{"compound": "ZrPdGa", "space_group": "P6_3/mmc", "method": "PBEsol", "density of states within about 0.2 eV of the Fermi level [states/eV per atom]": 0.511, "shear modulus (Hill average) [GPa]": 55.46, "Young's modulus (Hill average) [GPa]": 147.6, "elastic constant C11 [GPa]": 271.9, "elastic constant C12 [GPa]": 111.5, "elastic constant C13 [GPa]": 101.9}
{"compound": "ScIrRuB2", "space_group": "I-4m2", "method": "LDA", "density of states within about 0.2 eV of the Fermi level [states/eV per atom]": 0.364}
{"compound": "Fe5Co3NiPd", "space_group": "Cm", "system": "+1.5% uniaxial strain along [010]", "method": "PBEsol", "density of states within about 0.2 eV of the Fermi level [states/eV per atom]": 0.823, "spin polarisation near the Fermi level [%]": -61.62, "largest spin moment on one atom [μB]": 2.776, "energy relative to the unstrained cell [meV/atom]": 1.528, "uniaxial stress, positive in tension [GPa]": 3.036}
{"compound": "LaAu2Si2", "space_group": "P4/nmm", "method": "LDA (VWN)", "density of states within about 0.2 eV of the Fermi level [states/eV per atom]": 0.299}
{"compound": "Sn2ZrS3Te3", "space_group": "P3m1", "method": "SG4", "density of states within about 0.2 eV of the Fermi level [states/eV per atom]": 0.267}
{"compound": "CoPd2", "space_group": "Immm", "system": "biaxially strained by +2.25% in the (001) plane", "method": "MS-B86bl", "density of states within about 0.2 eV of the Fermi level [states/eV per atom]": 0.569, "mean Fermi velocity [10⁵ m/s]": 5.191, "spin polarisation near the Fermi level [%]": -48.79, "largest spin moment on one atom [μB]": 2.200}
{"compound": "Zr5Sn2C3", "space_group": "R-3m", "system": "on the lattice of Zr5Zn2C3", "method": "r2SCAN", "density of states within about 0.2 eV of the Fermi level [states/eV per atom]": 0.264}
{"compound": "Pu3Si2", "space_group": "P4/mbm", "method": "r2SCAN", "density of states within about 0.2 eV of the Fermi level [states/eV per atom]": 1.238, "spin polarisation near the Fermi level [%]": 78.43, "largest spin moment on one atom [μB]": 5.493}
{"compound": "Mo2SnB", "space_group": "R3m", "method": "r2SCAN", "density of states within about 0.2 eV of the Fermi level [states/eV per atom]": 0.568, "mean Fermi velocity [10⁵ m/s]": 4.182}
{"compound": "La3LuCu4Sn2", "space_group": "Amm2", "method": "PBEsol", "density of states within about 0.2 eV of the Fermi level [states/eV per atom]": 0.610}
{"compound": "Hf6NiAs2", "space_group": "P-62m", "system": "at the lattice parameters of Ti6NiAs2", "method": "HSE06", "density of states within about 0.2 eV of the Fermi level [states/eV per atom]": 0.432}
{"compound": "Ti2Co3Ni2Al3", "space_group": "P4mm", "system": "under an applied pressure of 2 GPa", "method": "r2SCAN", "density of states within about 0.2 eV of the Fermi level [states/eV per atom]": 0.567, "spin polarisation near the Fermi level [%]": 18.10, "largest spin moment on one atom [μB]": 1.227}
{"compound": "InGaP2", "space_group": "Pmm2", "method": "OFR2", "density of states within about 0.2 eV of the Fermi level [states/eV per atom]": 0.368, "mean Fermi velocity [10⁵ m/s]": 9.933}
{"compound": "Ta3NbW2Ru2", "space_group": "Pmm2", "method": "LDA", "density of states within about 0.2 eV of the Fermi level [states/eV per atom]": 0.473}
{"compound": "Cr4FeAl2O", "space_group": "P-3m1", "method": "PBEsol", "density of states within about 0.2 eV of the Fermi level [states/eV per atom]": 1.111, "spin polarisation near the Fermi level [%]": 18.62, "largest spin moment on one atom [μB]": 0.831}
{"compound": "V2GaB", "space_group": "P6_3/mmc", "system": "at the lattice parameters of V2GaC", "method": "PBEsol", "density of states within about 0.2 eV of the Fermi level [states/eV per atom]": 0.319}
{"compound": "Ta5Al", "space_group": "Cmmm", "system": "+0.75% uniaxial strain along [010]", "method": "r2SCAN-L", "density of states within about 0.2 eV of the Fermi level [states/eV per atom]": 0.991}
{"compound": "Mo3Ge", "space_group": "P63/mmc", "method": "LDA", "density of states within about 0.2 eV of the Fermi level [states/eV per atom]": 0.663}
{"compound": "NiPt6In", "space_group": "P4/mmm", "system": "biaxially strained by +1% in the (100) plane", "method": "WC", "density of states within about 0.2 eV of the Fermi level [states/eV per atom]": 1.315}
{"compound": "HfV2N2", "space_group": "Immm", "method": "r2SCAN+SOC", "density of states within about 0.2 eV of the Fermi level [states/eV per atom]": 0.598}
{"compound": "Sc2ZrNiCu2Al3", "space_group": "Amm2", "system": "biaxially strained by +2.25% in the (100) plane", "method": "PBEsol", "density of states within about 0.2 eV of the Fermi level [states/eV per atom]": 0.525, "mean in-plane stress, positive in tension [GPa]": 2.084}
{"compound": "RhLi7", "space_group": "Fm-3m", "system": "[001], [110] shear strain component = +1.12%", "method": "SCAN+rVV10", "density of states within about 0.2 eV of the Fermi level [states/eV per atom]": 0.377, "energy relative to the unstrained cell [meV/atom]": 0.983, "shear stress [GPa]": 0.276}
{"compound": "Y8Au", "space_group": "P-62m", "method": "HSE06", "density of states within about 0.2 eV of the Fermi level [states/eV per atom]": 0.521}
{"compound": "GdCu2", "space_group": "Imma", "method": "HSE06", "density of states within about 0.2 eV of the Fermi level [states/eV per atom]": 0.525, "spin polarisation near the Fermi level [%]": 4.56, "largest spin moment on one atom [μB]": 7.198}
{"compound": "CSi7", "space_group": "P-4m2", "method": "TPSS", "density of states within about 0.2 eV of the Fermi level [states/eV per atom]": 0.038}
{"compound": "niggliite (PtSn)", "method": "HSE06", "density of states within about 0.2 eV of the Fermi level [states/eV per atom]": 0.294, "mean Fermi velocity [10⁵ m/s]": 12.41}
{"compound": "Co5PdNi2", "space_group": "R3m", "system": "under an applied pressure of 5 GPa", "method": "PBEsol", "density of states within about 0.2 eV of the Fermi level [states/eV per atom]": 1.175, "spin polarisation near the Fermi level [%]": -71.95, "largest spin moment on one atom [μB]": 1.755}
{"compound": "Sr2CoBiO6", "space_group": "I4/m", "method": "LDA", "density of states within about 0.2 eV of the Fermi level [states/eV per atom]": 0.604, "spin polarisation near the Fermi level [%]": -60.28, "largest spin moment on one atom [μB]": 0.879}
{"compound": "ZrCd3", "space_group": "Pm-3m", "method": "r2SCAN", "density of states within about 0.2 eV of the Fermi level [states/eV per atom]": 0.777, "mean Fermi velocity [10⁵ m/s]": 4.134, "shear modulus (Hill average) [GPa]": 33.46, "Young's modulus (Hill average) [GPa]": 88.83, "elastic constant C11 [GPa]": 106.3, "elastic constant C12 [GPa]": 75.56}
{"compound": "RuIr8", "space_group": "I4/mmm", "system": "under uniaxial strain of -3% in the [100] direction", "method": "PBEsol", "density of states within about 0.2 eV of the Fermi level [states/eV per atom]": 0.820, "energy relative to the unstrained cell [meV/atom]": 27.66, "uniaxial stress, positive in tension [GPa]": -21.92}
{"compound": "Ni2AuIn", "space_group": "P4/mmm", "system": "biaxially strained by -0.75% in the (100) plane", "method": "TASK", "density of states within about 0.2 eV of the Fermi level [states/eV per atom]": 0.272, "mean Fermi velocity [10⁵ m/s]": 4.607}
{"compound": "Fe2WCSn", "space_group": "P4/mmm", "system": "at the lattice parameters of Fe2CrCSn", "method": "WC", "density of states within about 0.2 eV of the Fermi level [states/eV per atom]": 0.653, "spin polarisation near the Fermi level [%]": -27.86, "largest spin moment on one atom [μB]": 1.636}